Relaxed structures from a DFT study of one Re atom on free-standing monolayer 1H-WSe2 with a vacancy of one W and all its six Se neighbours

They can include metastable forms and reference structures, such as a clean host or a free molecule. Learned potentials proposed many of the starting structures, and made any amorphous part.

A slab (ReSe48W26, net moment 3 μB), relaxed in r2SCAN+rVV10:
75
Lattice="14.8463 8.5715 0 -14.8463 8.5715 0 0 0 17" pbc="T T F"
Se -3.02 1.743 6.835
Se 3.018 1.743 6.835
Se -4.915 4.706 6.85
Se 4.913 4.705 6.85
Se -8.316 10.475 6.85
Se -1.619 10.535 6.85
Se 1.617 10.535 6.85
Se 8.314 10.475 6.85
Se -0.001 13.657 6.835
Se -1.595 4.57 6.861
Se 1.592 4.569 6.861
Se -8.285 4.783 6.852
Se 8.283 4.783 6.853
Se -6.635 7.622 6.851
Se -3.285 7.588 6.851
Se -0.001 7.578 6.852
Se 3.283 7.588 6.851
Se 6.633 7.621 6.851
Se -10.094 7.667 6.861
Se 10.093 7.667 6.861
Se -4.93 10.506 6.851
Se 4.929 10.506 6.851
Se -3.161 13.48 6.861
Se 3.159 13.478 6.861
Re -0.002 0 8.5
W -1.354 2.612 8.5
W 1.351 2.611 8.499
W -4.829 2.788 8.5
W 4.827 2.788 8.5
W -3.263 5.64 8.5
W -0.001 5.616 8.5
W 3.261 5.64 8.5
W -6.597 5.699 8.501
W 6.595 5.699 8.501
W -9.984 5.764 8.5
W 9.982 5.764 8.5
W -11.911 8.437 8.499
W 11.909 8.439 8.5
W -8.332 8.577 8.5
W -4.95 8.572 8.501
W -1.638 8.582 8.501
W 1.636 8.582 8.5
W 4.948 8.571 8.501
W 8.331 8.577 8.501
W -6.615 11.435 8.501
W 6.613 11.434 8.501
W -3.254 11.499 8.501
W 3.253 11.498 8.5
W -0.001 11.568 8.5
W -1.584 14.667 8.5
W 1.584 14.665 8.5
Se -1.594 4.569 10.14
Se 1.592 4.568 10.139
Se -8.285 4.783 10.148
Se 8.283 4.783 10.149
Se -6.635 7.622 10.15
Se -3.284 7.588 10.15
Se -0.001 7.578 10.148
Se 3.282 7.588 10.15
Se -10.095 7.667 10.139
Se 10.093 7.667 10.14
Se 4.929 10.506 10.15
Se -3.16 13.48 10.14
Se 3.159 13.479 10.14
Se -3.02 1.743 10.165
Se 3.017 1.743 10.164
Se -4.915 4.705 10.151
Se 4.913 4.705 10.151
Se 6.633 7.621 10.15
Se -8.316 10.475 10.151
Se -4.93 10.506 10.15
Se -1.619 10.536 10.151
Se 1.617 10.535 10.151
Se 8.314 10.475 10.151
Se -0.001 13.657 10.165

A slab (ReSe48W26, net moment 1 μB), relaxed in r2SCAN+rVV10:
75
Lattice="14.8463 8.5715 0 -14.8463 8.5715 0 0 0 17" pbc="T T F"
Se 3.009 1.738 6.835
Se -4.923 4.7 6.849
Se 4.903 4.7 6.849
Se 11.819 10.309 6.836
Se -8.325 10.469 6.849
Se -1.628 10.531 6.849
Se 1.608 10.531 6.849
Se 8.305 10.469 6.849
Se -0.01 13.653 6.835
Se -1.602 4.564 6.86
Se 1.583 4.563 6.861
Se 8.274 4.778 6.851
Se -6.643 7.616 6.85
Se -3.293 7.583 6.85
Se -0.01 7.573 6.851
Se 3.273 7.583 6.85
Se 6.624 7.616 6.85
Se -10.103 7.662 6.86
Se 10.084 7.662 6.86
Se -4.939 10.501 6.85
Se 4.919 10.501 6.85
Se 6.553 13.349 6.852
Se -3.169 13.475 6.861
Se 3.151 13.474 6.86
W -1.362 2.607 8.5
W 1.343 2.605 8.5
W 4.818 2.783 8.499
W -3.271 5.635 8.5
W -0.01 5.611 8.5
W 3.252 5.635 8.499
W -6.605 5.694 8.499
W 6.585 5.693 8.499
W 9.973 5.758 8.5
W -11.918 8.433 8.5
W 11.899 8.432 8.501
W -8.341 8.571 8.499
W -4.959 8.567 8.499
W -1.647 8.577 8.499
W 1.627 8.577 8.499
W 4.939 8.567 8.499
W 8.321 8.571 8.5
Re 14.838 8.566 8.504
W -6.624 11.43 8.499
W 6.604 11.429 8.499
W 10.009 11.354 8.5
W -3.263 11.494 8.5
W 3.244 11.494 8.5
W -0.01 11.563 8.5
W 4.854 14.33 8.5
W -1.594 14.662 8.501
W 1.575 14.661 8.5
Se -1.602 4.564 10.139
Se 1.583 4.564 10.139
Se -4.923 4.7 10.15
Se 4.903 4.7 10.15
Se 8.274 4.778 10.148
Se -6.643 7.616 10.149
Se -3.293 7.583 10.149
Se -0.01 7.573 10.148
Se 3.273 7.583 10.149
Se 6.623 7.616 10.149
Se -10.102 7.661 10.139
Se 10.083 7.661 10.14
Se -8.325 10.469 10.15
Se -4.94 10.501 10.149
Se 1.608 10.531 10.15
Se 4.92 10.501 10.149
Se 6.553 13.349 10.147
Se -3.17 13.474 10.139
Se 3.151 13.474 10.139
Se 3.01 1.738 10.165
Se 11.818 10.309 10.165
Se -1.628 10.53 10.15
Se 8.305 10.469 10.15
Se -0.01 13.652 10.165

A slab (ReSe48W26, net moment 3 μB), relaxed in r2SCAN+rVV10:
75
Lattice="14.8463 8.5715 0 -14.8463 8.5715 0 0 0 17" pbc="T T F"
Se 2.975 1.718 6.722
Se -1.613 4.579 6.734
Se 1.567 4.615 6.722
Se -4.973 4.731 6.681
Se 4.89 4.683 6.742
Se 8.264 4.772 6.74
Se -10.068 7.622 6.723
Se -6.657 7.619 6.726
Se -3.314 7.563 6.731
Se -0.024 7.567 6.729
Se 3.269 7.569 6.726
Se 6.612 7.607 6.737
Se 10.043 7.639 6.71
Se -8.347 10.466 6.742
Se -4.953 10.494 6.737
Se -1.649 10.486 6.679
Se 1.61 10.472 6.681
Se 4.893 10.492 6.731
Se 8.256 10.473 6.679
Se 6.54 13.34 6.729
Se -3.21 13.449 6.71
Se 3.159 13.457 6.733
Se -3.033 1.78 6.808
Se 0.025 13.628 6.807
W 9.91 11.404 8.298
W -0.015 11.453 8.298
W -1.285 2.67 8.432
W 1.306 2.727 8.363
W 4.792 2.767 8.388
W -3.315 5.605 8.369
W -0.039 5.635 8.393
W 3.243 5.644 8.383
W -6.627 5.695 8.379
W 6.58 5.685 8.387
W 9.972 5.758 8.384
W -11.834 8.34 8.362
W 11.882 8.424 8.36
W -8.338 8.559 8.383
W -4.972 8.555 8.381
W -1.665 8.563 8.376
W 1.618 8.557 8.379
W 4.923 8.56 8.38
W 8.324 8.589 8.363
W -6.634 11.428 8.387
W 6.583 11.42 8.375
W -3.247 11.487 8.363
W 3.196 11.47 8.369
W 4.859 14.292 8.393
W -1.611 14.651 8.359
W 1.668 14.696 8.431
Re 14.441 8.341 8.827
Se 2.948 1.703 10.006
Se -1.652 4.561 10.039
Se 1.572 4.601 10.026
Se -4.952 4.678 10.015
Se 4.891 4.688 10.032
Se 8.277 4.779 10.034
Se -10.077 7.633 10.026
Se -6.652 7.614 10.036
Se -3.314 7.558 10.02
Se -0.029 7.575 10.037
Se 3.268 7.577 10.036
Se 6.626 7.623 10.02
Se 10.093 7.704 10.007
Se -8.342 10.464 10.032
Se -4.933 10.499 10.021
Se -1.625 10.525 10.005
Se 1.574 10.517 10.015
Se 4.888 10.495 10.019
Se 8.302 10.474 10.005
Se 6.544 13.332 10.036
Se 3.122 13.433 10.038
Se -3.128 13.461 10.007
Se -1.886 1.099 10.321
Se 0.008 14.962 10.32
